Calculations on Al-doped rutile TiO₂ with 2 Al replacing Ti and 1 O vacancy per 16 formula units (lowest arrangement found, (001) film at -2% biaxial strain, space group Fmm2, the ideal rutile cell's axes a ≤ b) with LDA (remark: the same calculation in r2SCAN+rVV10 missed its lab check; the rutile cell can't hold a distortion that may lower it; functionals disagree on whether it's polar; the cell is polar, so this may be a frozen ferroelectric's response; r2SCAN+rVV10 missed a lab check of how strain shifts anatase's soft mode; undoped rutile TiO2 comes out much too soft) yield a frequency of the soft mode polarized along a of 90 cm⁻¹, a soft-mode frequency (E ∥ b) of 90 cm⁻¹, a frequency of the c-polarised soft phonon of 63 cm⁻¹, a Δε_soft/ε_ion along a of 0.24, a soft-mode share of the b-axis lattice permittivity of 0.24 and a soft-mode share of the c-axis lattice permittivity of 0.14. With r2SCAN+rVV10, we obtain for Be-doped rock-salt MgO (1 Be replacing Mg in 16 formula units) ((001) film at +1% biaxial strain, space group Cm, pseudocubic axes a ≤ b) (remark: this method missed its lab check; r2SCAN+rVV10 missed a lab check of how strain shifts anatase's soft mode) a frequency of the soft mode polarized along a of 411 cm⁻¹, a soft-mode frequency (E ∥ b) of 411 cm⁻¹, a frequency of the c-polarised soft phonon of 424 cm⁻¹, a Δε_soft/ε_ion along a of 0.09, a soft-mode share of the b-axis lattice permittivity of 0.09 and a soft-mode share of the c-axis lattice permittivity of 0.13. Calculations on TiO₂ (rutile) ((100) film at -3% biaxial strain, space group Pnnm, the ideal rutile cell's axes) with LDA (remark: the same calculation in r2SCAN+rVV10 missed its lab check; r2SCAN+rVV10 missed a lab check of how strain shifts anatase's soft mode; undoped rutile TiO2 comes out much too soft) yield a frequency of the soft mode polarized along a of 139 cm⁻¹, a soft-mode frequency (E ∥ b) of 173 cm⁻¹, a frequency of the c-polarised soft phonon of 188 cm⁻¹, a Δε_soft/ε_ion along a of 0.96, a soft-mode share of the b-axis lattice permittivity of 0.94 and a soft-mode share of the c-axis lattice permittivity of 1. With r2SCAN+rVV10, we obtain for perovskite (SrTiO₃)_4 containing 1 substitutional Hf at Ti positions ((110) film at 0% biaxial strain, space group P1, pseudocubic axes a ≤ b) (remark: this method missed its lab check; for one orientation of the dopants; the cell is polar, so this may be a frozen ferroelectric's response; r2SCAN+rVV10 missed a lab check of how strain shifts anatase's soft mode; omits the quantum motion that keeps real SrTiO3 non-polar) a frequency of the soft mode polarized along a of 95 cm⁻¹, a soft-mode frequency (E ∥ b) of 31 cm⁻¹, a frequency of the c-polarised soft phonon of 141 cm⁻¹, a Δε_soft/ε_ion along a of 0.18, a soft-mode share of the b-axis lattice permittivity of 0.10 and a soft-mode share of the c-axis lattice permittivity of 0.12. Calculations on a perovskite SrTiO₃ supercell of 4 formula units with 1 Ti replaced by In and 1 H added interstitially (lowest arrangement found, stress-free, space group P1, pseudocubic axes a ≤ b ≤ c) with LDA (remark: the same calculation in r2SCAN+rVV10 missed its lab check; the cell is polar, so this may be a frozen ferroelectric's response; omits the quantum motion that keeps real SrTiO3 non-polar) yield a frequency of the soft mode polarized along a of 100 cm⁻¹, a soft-mode frequency (E ∥ b) of 88 cm⁻¹, a frequency of the c-polarised soft phonon of 271 cm⁻¹, a Δε_soft/ε_ion along a of 0.16, a soft-mode share of the b-axis lattice permittivity of 0.26 and a soft-mode share of the c-axis lattice permittivity of 0.46. With LDA, we obtain for the 8-formula-unit anatase TiO₂ cell containing 2 Zn_Ti and 2 oxygen vacancies (V_O) (lowest arrangement found, stress-free, space group P21, the ideal anatase cell's axes a ≤ b) (remark: the same calculation in r2SCAN+rVV10 missed its lab check; the anatase cell is probably only metastable; the anatase cell is partly reconstructed) a frequency of the soft mode polarized along a of 461 cm⁻¹, a soft-mode frequency (E ∥ b) of 111 cm⁻¹, a frequency of the c-polarised soft phonon of 228 cm⁻¹, a Δε_soft/ε_ion along a of 0.13, a soft-mode share of the b-axis lattice permittivity of 0.26 and a soft-mode share of the c-axis lattice permittivity of 0.14. With GGA-PBEsol, we obtain for perovskite-phase PbHfO₃ (stress-free, space group R3c, pseudocubic axes a ≤ b ≤ c) (remark: the same calculation in r2SCAN+rVV10 missed its lab check; the cell is polar, so this may be a frozen ferroelectric's response) a frequency of the soft mode polarized along a of 53 cm⁻¹, a soft-mode frequency (E ∥ b) of 53 cm⁻¹, a frequency of the c-polarised soft phonon of 53 cm⁻¹, a Δε_soft/ε_ion along a of 0.31, a soft-mode share of the b-axis lattice permittivity of 0.31 and a soft-mode share of the c-axis lattice permittivity of 0.32. With r2SCAN+rVV10, we obtain for Sn-substituted rutile TiO₂ (1 Sn_Ti per 8-f.u. cell) ((110) film at 0% biaxial strain, space group C2/m, the ideal rutile cell's axes a ≤ b) (remark: this method missed its lab check; r2SCAN+rVV10 missed a lab check of how strain shifts anatase's soft mode; undoped rutile TiO2 comes out much too soft) a frequency of the soft mode polarized along a of 44 cm⁻¹, a soft-mode frequency (E ∥ b) of 44 cm⁻¹, a frequency of the c-polarised soft phonon of 86 cm⁻¹, a Δε_soft/ε_ion along a of 0.50, a soft-mode share of the b-axis lattice permittivity of 0.50 and a soft-mode share of the c-axis lattice permittivity of 0.57. With GGA-PBEsol, we obtain for (Al, F) co-doped rutile TiO₂ with 1 Al replacing Ti and 1 F replacing O in 8 formula units (lowest arrangement found, stress-free, space group Cm, the ideal rutile cell's axes a ≤ b) (remark: the same calculation in r2SCAN+rVV10 missed its lab check; the cell is polar, so this may be a frozen ferroelectric's response; undoped rutile TiO2 comes out much too soft) a frequency of the soft mode polarized along a of 91 cm⁻¹, a soft-mode frequency (E ∥ b) of 91 cm⁻¹, a frequency of the c-polarised soft phonon of 91 cm⁻¹, a Δε_soft/ε_ion along a of 0.12, a soft-mode share of the b-axis lattice permittivity of 0.12 and a soft-mode share of the c-axis lattice permittivity of 0.12. With LDA, we obtain for beryllium-doped TiO₂ anatase (1 Be in place of titanium and 1 vacant oxygen site in 8 formula units) (lowest arrangement found, stress-free, space group P1, the ideal anatase cell's axes a ≤ b) (remark: the same calculation in r2SCAN+rVV10 missed its lab check) a frequency of the soft mode polarized along a of 264 cm⁻¹, a soft-mode frequency (E ∥ b) of 306 cm⁻¹, a frequency of the c-polarised soft phonon of 430 cm⁻¹, a Δε_soft/ε_ion along a of 0.10, a soft-mode share of the b-axis lattice permittivity of 0.11 and a soft-mode share of the c-axis lattice permittivity of 0.27. Calculations on Ga-doped rutile TiO₂ with 2 Ga replacing Ti and 1 O vacancy per 8 formula units (lowest arrangement found, stress-free, space group P1, the ideal rutile cell's axes a ≤ b) with GGA-PBEsol (remark: the same calculation in r2SCAN+rVV10 missed its lab check; functionals disagree on whether it's polar; the cell is polar, so this may be a frozen ferroelectric's response; undoped rutile TiO2 comes out much too soft) yield a frequency of the soft mode polarized along a of 62 cm⁻¹, a soft-mode frequency (E ∥ b) of 62 cm⁻¹, a frequency of the c-polarised soft phonon of 135 cm⁻¹, a Δε_soft/ε_ion along a of 0.17, a soft-mode share of the b-axis lattice permittivity of 0.35 and a soft-mode share of the c-axis lattice permittivity of 0.21. With LDA, we obtain for Pb-doped rutile TiO₂ with 1 Pb replacing Ti and 1 O vacancy per 12 formula units (lowest arrangement found, stress-free, space group Pm, the ideal rutile cell's axes a ≤ b) (remark: the same calculation in r2SCAN+rVV10 missed its lab check; the rutile cell is partly reconstructed; the rutile cell can't hold a distortion that may lower it; the cell is polar, so this may be a frozen ferroelectric's response; undoped rutile TiO2 comes out much too soft) a frequency of the soft mode polarized along a of 77 cm⁻¹, a soft-mode frequency (E ∥ b) of 77 cm⁻¹, a frequency of the c-polarised soft phonon of 48 cm⁻¹, a Δε_soft/ε_ion along a of 0.13, a soft-mode share of the b-axis lattice permittivity of 0.13 and a soft-mode share of the c-axis lattice permittivity of 0.32.